Within DD-PBE0 on HSE06 geometries, Mg_Hf in orthorhombic HfO₂ in Pca2₁, orthorhombic (charge -1, spin 1/2, about C1 symmetry, nucleus: Hf with 7 O at 2.02 to 2.24 Å, 2.24 Å from the atom with the most spin) (remark: this charge is never the stable one; the electron may be partly the host's own) is found to have a spin density integrated over the atom's Voronoi cell of -0.010 electrons.